According to rev-vdW-DF2, W2S3Se in P-6m2 (P-6m2 order with 20% unlike pairs) (remark: doubtful: it includes the strain energy of another functional's geometry) has an energy relative to the P3m1 order of 0.976 meV/atom.
According to r2SCAN, LiPdGa2 in Pm-3m has a calculated band gap of 0.00 eV.
At the LAK level, CoCu in P-3m1 shows a magnetic moment of 0.87 μB/atom.
According to PBE, HfTaO4 in P-4m2 has a formation energy of -2.86 eV/atom.
At the PBEsol level, NbMoO5 in Amm2 (+2.4% biaxial strain in the (001) plane) shows a magnetic moment of 0.09 μB/atom.
According to r2SCAN+rVV10, double perovskite Sr2NiMoO6 in I4/m (+3% uniaxial strain along [100]) has a magnetic moment of 0.20 μB/atom.
According to r2SCAN, CuZn in Pm-3m (on the lattice of AuZn) has a density of states within about 0.2 eV of the Fermi level of 0.272 states/eV per atom, a mean Fermi velocity of 13.61 10⁵ m/s, a shear modulus (Hill average) of 14.66 GPa, a Young's modulus (Hill average) of 38.09 GPa, an elastic constant C11 of 34.85 GPa and an elastic constant C12 of 30.08 GPa. In the lab, unstrained CuZn (Pm-3m) shows a shear modulus of 36.9 GPa (298 K, Hill average of single-crystal elastic constants, ultrasonic). In the lab, unstrained CuZn (bcc) shows a Young's modulus of 98.067 GPa (polycrystal). In the lab, unstrained CuZn (bcc, Pm-3m) shows a C11 of 129.1 GPa (single crystal, ordered). In the lab, unstrained CuZn (beta-brass, Pm-3m) shows a C12 of 109.1 GPa (single crystal, 298 K, ultrasonic pulsing).
At the PET-OMAD-S+D3(BJ) (machine-learned potential) level, BiSb3Se3Te3 in R3m shows a lowest optical phonon at the zone centre (negative if imaginary) of 26.45 cm⁻¹.